Computed values

AuSbS3 (P21/c), 197Au Mössbauer spectrum by r2SCAN+rVV10 -> gold quadrupole splitting Δ 1.43 mm/s, EFG Vzz (Au) 12.8 ×10²¹ V/m², quadrupole asymmetry parameter for gold 0.59